Calculated properties

Formula & Space group & Case & Method & Remark & Result \\
\hline
SrPb2Te3 & C2/m & Sn substituting for Pb, 1 in 10 & GGA-PBEsol & - & substitution energy 0.24 eV \\
CsCl-type cobalt aluminide & - & Cu atom occupying a Co lattice site (CuCo), 1 out of 16 & HSE & - & electronic DOS in a window of about ±0.4 eV centered on the Fermi energy 0.230 states/eV per atom \\
Rb$_2$InBiBr$_4$Cl$_2$ & P1 & - & HLE16 & - & harmonic average of the effective mass of holes over crystal directions 0.415 m₀ \\
ordered PtS$_{0.2}$Se$_{1.8}$ & P3m1 & neutral interstitial Se ($\mathrm{Se_{i}}$), 45-atom simulation cell & r2SCAN+D3(BJ) & doubtful: the cell, or its vacuum, may be too small for this result & maximum displacement of a host atom from its unrelaxed position 0.795 Å \\
SrLaPt$_2$As$_2$ & P$\bar{3}$m1 & (11$\bar{2}$0) facet, d$_{slab}$ = 4.3 Å & r2SCAN+SOC & - & workfunction 3.52 eV \\
Cd3HgS4 & P1 & - & r²SCAN & - & a-axis length 4.174 Å; b 7.964 Å; length of lattice vector c 12.95 Å \\
ScZr$_2$Zn$_6$ & - & film, in (10$\bar{1}$0) orientation,, t$_{film}$ ≈ 13 Å, surface ∥ parent {11-20}_hex, Mg replacing the outermost Zn & HSE & - & workfunction 3.95 eV \\
SrNiIn & Pnma & - & r²SCAN & - & electronic DOS in a window of about ±0.4 eV centered on the Fermi energy 0.642 states/eV per atom \\
Mg$_5$In$_2$Ga & C2/m & neutral interstitial Mg ($\mathrm{Mg_{i}}$), 32-atom supercell, referenced to the pure elements & PET-MAD-S 1.6 (machine-learned potential) & - & energy of formation 0.95 eV \\
BaLaNi$_2$As$_2$ & P$\bar{3}$m1 & - & MACE-MPA-0 (machine-learned potential) & - & lowest Γ-point phonon frequency excluding acoustic modes (imaginary reported as negative) 69.95 1/cm \\
Cu$_5$NiSe$_8$ & F$\bar{4}$3m & - & WC & - & theoretical E$_g$ 0.00 eV \\
MgZrRh & Pnma & (001) surface, 12.2 Å film & HSE & - & theoretical E$_g$ 0.00 eV \\